Calculated properties

| compound | symmetry | case | method | remark | result |
|---|---|---|---|---|---|
| ScAl | Pm3̄m | Ta diffusion by exchange with a vacancy, on Sc's site, paired with a vacancy of Sc | optB86b-vdW on r2SCAN geometries | not checked against measurements; activation energies built on it missed their lab check | migration barrier (in all three dimensions) 1.78 eV; top of the highest hop in which the guest moves (above the lowest guest-vacancy pair) 1.78 eV |
| RuTi | Pm3̄m | Ag diffusion by exchange with a vacancy, on Ru's site, paired with a vacancy of Ru | PBEsol on r2SCAN geometries | not checked against measurements; an upper bound; activation energies built on it missed their lab check | migration barrier (in all three dimensions) 3.89 eV; top of the highest hop in which the guest moves (above the lowest guest-vacancy pair) 3.37 eV |
| CuAu-I ordered In₀.₅Ga₀.₅As | - | Se–vacancy pair moving on the As sublattice, an ordered alloy, path: the lowest for long-range travel within one plane, charge +2 | DFT (PBEsol) | the pair may not be bound; not checked against measurements | migration barrier 2.11 eV |
| trinickel silicide (Ni₃Si) | Pm3̄m | Co diffusion by exchange with a vacancy, on Ni's site, paired with a vacancy of Ni | PBEsol on r2SCAN geometries | not checked against measurements; an upper bound; activation energies built on it missed their lab check | migration barrier (in all three dimensions) 1.27 eV; top of the highest hop in which the guest moves (above the lowest guest-vacancy pair) 1.27 eV |
| WSi2 | I4/mmm | Pd migration by the vacancy mechanism, on Si's site, paired with a vacancy of Si | r2SCAN meta-GGA | not checked against measurements; activation energies built on it missed their lab check | migration barrier (within the (001) plane) 0.61 eV; upper bound on the migration barrier (in all three dimensions) 2.26 eV; top of the highest hop in which the guest moves (above the lowest guest-vacancy pair) 0.20 eV |
| moly disilicide (MoSi₂) | I4/mmm | V_Si | RPBE | the same calculation in r2SCAN missed its lab check on diffusion in compounds | migration barrier (in the basal plane) 0.52 eV; migration barrier (along c) 1.11 eV |
| zinc blende ZnS | F4̄3m | migration of the Si interstitial, path: the lowest for long-range travel, charge 0 | HSE06 hybrid DFT | not checked against measurements | migration barrier 0.64 eV |
| diffusion of the Ti vacancy along the coincidence interface of C54 TiSi2(001) with N-terminated wurtzite AlN(000-1) | - | matched at 4:9 surface cells, rotated by 0.1°, AlN strained by 2.5% and 1.9%, with a the shortest axis and c the longest | r2SCAN meta-GGA | this method missed its lab check; an idealized interface | migration barrier (along [110]) 1.67 eV; migration barrier (in the plane, perpendicular to [110]) 1.67 eV; migration barrier in the easiest direction minus the bulk's -2.18 eV; migration barrier in the easiest direction minus the bulk's, plus the segregation energy -4.23 eV |
| zirconium (Zr) | P6₃/mmc | migration of the Be interstitial | PBEsol on r2SCAN geometries | not checked against measurements; activation energies built on it missed their lab check | migration barrier (in all three dimensions) 0.60 eV |
| HfC | Fm-3m | Co migration by the vacancy mechanism, on C's site, paired with a vacancy of C | optB86b-vdW on r2SCAN geometries | not checked against measurements; a lower path may be missing; activation energies built on it missed their lab check | migration barrier (in all three dimensions) 2.27 eV; top of the highest hop in which the guest moves (above the lowest guest-vacancy pair) 0.49 eV |
| BN | F-43m | K migration by the interstitial mechanism, path: the lowest for long-range travel, charge +1 | r2SCAN meta-GGA | not checked against measurements | migration barrier 1.47 eV |
| Ta₄N₅ | I4/m | migration of the K interstitial | optB86b-vdW on r2SCAN geometries | not checked against measurements | migration barrier (in all three dimensions) 5.44 eV; solution energy at the highest saddle (against bulk K) 9.26 eV |
| tantalum diboride (TaB₂) | P6/mmm | Re diffusion by exchange with a vacancy, on Ta's site, paired with a vacancy of Ta | PBEsol on r2SCAN geometries | not checked against measurements; activation energies built on it missed their lab check | migration barrier (within the (001) plane) 5.26 eV; upper bound on the migration barrier (in all three dimensions) 8.09 eV; top of the highest hop in which the guest moves (above the lowest guest-vacancy pair) 4.13 eV |
| rock salt tantalum(IV) carbide | Fm3̄m | migration of the F interstitial, path: the lowest for long-range travel | RPBE | not checked against measurements | migration barrier 1.18 eV; migration volume (positive if pressure raises the barrier) 0.8 Å³; slope of the migration barrier with tensile biaxial strain in the (001) plane -26 meV/%; slope of the migration barrier with tensile strain under uniaxial stress along [100] -11 meV/% |
| zircon (ZrSiO₄) | - | migration of the Li interstitial, path: the lowest for long-range travel along one line, charge +1 | r2SCAN meta-GGA | not checked against measurements | migration barrier 0.07 eV; migration volume (positive if pressure raises the barrier) -0.4 Å³; slope of the migration barrier with tensile biaxial strain in the (001) plane 3 meV/%; slope of the migration barrier with tensile strain under uniaxial stress along [100] (minimum over orientations) -17 meV/%; slope of the migration barrier with tensile strain under uniaxial stress along [100] (maximum over orientations) 20 meV/% |
| rutile tin(IV) oxide | - | migration of the Ag interstitial, path: the lowest for long-range travel along one line, charge +2 | HSE06 hybrid DFT | not checked against measurements | migration barrier 0.39 eV; migration volume (positive if pressure raises the barrier) -0.4 Å³ |